First-principles data

We ran DFT-r2SCAN on rhombohedral Rh3 Si1 Zr2 (space group R$\bar{3}$m) and found that its reflectance at a wavelength of 450 nm is 55 %, its reflectance at a wavelength of 550 nm is 59 %, its reflectance at a wavelength of 633 nm is 60 % and its reflectance at a wavelength of 650 nm is 61 %.
We ran r2SCAN+rVV10 on orthorhombic Cs1 Cu1 S2 Te1 Zr1 (space group Cmcm) and found that its reflectance at a wavelength of 450 nm is 38 %, its reflectance at a wavelength of 550 nm is 32 %, its reflectance at a wavelength of 633 nm is 36 % and its reflectance at a wavelength of 650 nm is 36 %.
When monoclinic ordered RhGe$_{0.75}$Si$_{0.25}$ (space group Pm) is calculated with DFT-r2SCAN, the reflectance at a wavelength of 450 nm is 49 %, the reflectance at a wavelength of 550 nm is 50 %, the reflectance at a wavelength of 633 nm is 47 % and the reflectance at a wavelength of 650 nm is 47 %.
We ran DFT-r2SCAN on cubic Cu1 Sc1 Zn2 (space group F$\bar{4}$3m) and found that its reflectance at a wavelength of 450 nm is 37 %, its reflectance at a wavelength of 550 nm is 44 %, its reflectance at a wavelength of 633 nm is 60 % and its reflectance at a wavelength of 650 nm is 60 %.
When trigonal Bi2 O6 Sc1 (space group P321) is calculated with DFT-r2SCAN, the reflectance at a wavelength of 450 nm is 21 %, the reflectance at a wavelength of 550 nm is 20 %, the reflectance at a wavelength of 633 nm is 20 % and the reflectance at a wavelength of 650 nm is 20 %.
When monoclinic As1 La4 Pt1 S2 (space group P2/m) is calculated with r2SCAN+rVV10, the reflectance at a wavelength of 450 nm is 25 %, the reflectance at a wavelength of 550 nm is 24 %, the reflectance at a wavelength of 633 nm is 20 % and the reflectance at a wavelength of 650 nm is 21 %.
When TiRh5Ga4 (space group P4/mmm) is calculated with DFT-r2SCAN, the reflectance at a wavelength of 450 nm is 47 %, the reflectance at a wavelength of 550 nm is 50 %, the reflectance at a wavelength of 633 nm is 48 % and the reflectance at a wavelength of 650 nm is 48 %.
We ran DFT-r2SCAN on Ni6ZnAl (space group P4/mmm) and found that its reflectance at a wavelength of 450 nm is 62 %, its reflectance at a wavelength of 550 nm is 66 %, its reflectance at a wavelength of 633 nm is 67 % and its reflectance at a wavelength of 650 nm is 68 %.
We ran DFT-r2SCAN on rhombohedral B1 Pd6 Y2 (space group R$\bar{3}$m) and found that its reflectance at a wavelength of 450 nm is 49 %, its reflectance at a wavelength of 550 nm is 52 %, its reflectance at a wavelength of 633 nm is 52 % and its reflectance at a wavelength of 650 nm is 51 %.
We ran DFT-r2SCAN on cubic Co1 Fe1 Sc1 Zr1 (space group F$\bar{4}$3m) and found that its reflectance at a wavelength of 450 nm is 50 %, its reflectance at a wavelength of 550 nm is 50 %, its reflectance at a wavelength of 633 nm is 56 % and its reflectance at a wavelength of 650 nm is 56 %.
When orthorhombic In4 Pd1 Yb1 (space group Cmcm) is calculated with DFT-r2SCAN, the reflectance at a wavelength of 450 nm is 66 %, the reflectance at a wavelength of 550 nm is 68 %, the reflectance at a wavelength of 633 nm is 68 % and the reflectance at a wavelength of 650 nm is 68 %.
We ran DFT-r2SCAN on orthorhombic As1 Sc2 Sn1 (space group Cmcm) and found that its reflectance at a wavelength of 450 nm is 42 %, its reflectance at a wavelength of 550 nm is 45 %, its reflectance at a wavelength of 633 nm is 46 % and its reflectance at a wavelength of 650 nm is 46 %.
We ran DFT-r2SCAN on Ti8C3ON4 (space group R-3m) and found that its reflectance at a wavelength of 450 nm is 30 %, its reflectance at a wavelength of 550 nm is 33 %, its reflectance at a wavelength of 633 nm is 45 % and its reflectance at a wavelength of 650 nm is 50 %.
When orthorhombic Al6 Au1 Pd5 (space group Cmmm) is calculated with DFT-r2SCAN, the reflectance at a wavelength of 450 nm is 42 %, the reflectance at a wavelength of 550 nm is 31 %, the reflectance at a wavelength of 633 nm is 66 % and the reflectance at a wavelength of 650 nm is 75 %.
When tetragonal B1 Co2 (space group I4/mcm) is calculated with DFT-r2SCAN, the reflectance at a wavelength of 450 nm is 53 %, the reflectance at a wavelength of 550 nm is 52 %, the reflectance at a wavelength of 633 nm is 57 % and the reflectance at a wavelength of 650 nm is 58 %.
When tetragonal Ga2 Mg1 Ru4 Sc1 (space group P4/mmm) is calculated with DFT-r2SCAN, the reflectance at a wavelength of 450 nm is 42 %, the reflectance at a wavelength of 550 nm is 36 %, the reflectance at a wavelength of 633 nm is 46 % and the reflectance at a wavelength of 650 nm is 51 %.
When hexagonal Ba1 N4 Zr3 (space group P6$_3$/mmc) is calculated with DFT-r2SCAN, the reflectance at a wavelength of 450 nm is 18 %, the reflectance at a wavelength of 550 nm is 10 %, the reflectance at a wavelength of 633 nm is 61 % and the reflectance at a wavelength of 650 nm is 66 %.
When LaFeNi4 (space group P-6m2) is calculated with DFT-r2SCAN, the reflectance at a wavelength of 450 nm is 59 %, the reflectance at a wavelength of 550 nm is 61 %, the reflectance at a wavelength of 633 nm is 64 % and the reflectance at a wavelength of 650 nm is 64 %.
When tetragonal Cu1 P2 Sc1 (space group P4/nmm) is calculated with DFT-r2SCAN, the reflectance at a wavelength of 450 nm is 47 %, the reflectance at a wavelength of 550 nm is 45 %, the reflectance at a wavelength of 633 nm is 52 % and the reflectance at a wavelength of 650 nm is 53 %.
When orthorhombic Sn5 Y1 (space group Pmmn) is calculated with DFT-r2SCAN, the reflectance at a wavelength of 450 nm is 74 %, the reflectance at a wavelength of 550 nm is 76 %, the reflectance at a wavelength of 633 nm is 74 % and the reflectance at a wavelength of 650 nm is 74 %.
We ran DFT-r2SCAN on orthorhombic Ge3 Hf1 Pd3 Sc2 (space group Amm2) and found that its reflectance at a wavelength of 450 nm is 44 %, its reflectance at a wavelength of 550 nm is 45 %, its reflectance at a wavelength of 633 nm is 50 % and its reflectance at a wavelength of 650 nm is 49 %.
We ran DFT-r2SCAN on cubic Cu1 Ni1 Pd1 Zn1 (space group F$\bar{4}$3m) and found that its reflectance at a wavelength of 450 nm is 57 %, its reflectance at a wavelength of 550 nm is 62 %, its reflectance at a wavelength of 633 nm is 64 % and its reflectance at a wavelength of 650 nm is 64 %.
We ran DFT-r2SCAN on hexagonal C2 Hf3 Zn1 (space group P6$_3$/mmc) and found that its reflectance at a wavelength of 450 nm is 36 %, its reflectance at a wavelength of 550 nm is 36 %, its reflectance at a wavelength of 633 nm is 50 % and its reflectance at a wavelength of 650 nm is 50 %.
When Y6Pt2Zn (space group Immm) is calculated with DFT-r2SCAN, the reflectance at a wavelength of 450 nm is 52 %, the reflectance at a wavelength of 550 nm is 53 %, the reflectance at a wavelength of 633 nm is 55 % and the reflectance at a wavelength of 650 nm is 55 %.